First-principles data

Formula	Space group	System	Theory	Remark	Defect formation enthalpy ΔH$_{f}$ [eV]
SnSSe	P6$_{3}$mc	neutral sulfur antisite on the selenium site, under +1.6% of biaxial strain in the (0001) plane (on the ordered crystal's own axes), 24-atom cell, from the pure elements	MACE-MPA-0+D3(BJ) (machine-learned potential)	-	-0.19
Mg$_{6}$GaSb	Pmm2	neutral magnesium-site vacancy (site 4 of 4), 32-atom cell, from the pure elements	DFT-PBE	doubtful: it includes the strain energy of another functional's geometry	0.32